cadmium zinc oxide (CdZnO2) (space group P3m1, #156) (+2.4% biaxial strain parallel to (0001), zero out-of-plane strain) was studied in DFT-PBEsol, where its lowest optical phonon at the zone centre (negative if imaginary) equals 70.73 cm⁻¹.